{"compound": "a Si dangling bond (backed by three N) with Al in place of the Si near the interface of SiO2 on Si3N4", "system": "2.0 Å into the amorphous Si3N4 from interface 1", "method": "r2SCAN", "remark": "one site in one model; a metastable level in HSE06; the glass itself may hold the carrier; a nearby site is lower; a lower state of another sort isn't counted; the same calculation in HSE06 missed its lab check", "thermodynamic transition level ε(-2/-3) relative to the valence band maximum of amorphous Si3N4 [eV]": 3.41}